DFT results

Compound & System & Theory & Remark & Segregation energy from a substitutional site in bulk NiAl (negative if bound) (most stable site) [eV] \\
\hline
Si substituting for Al at the Σ3 (111)[1-10] symmetric tilt grain boundary in CsCl-type NiAl & one solute atom per 0.57 nm² & RPBE & not checked against measurements & -0.16 \\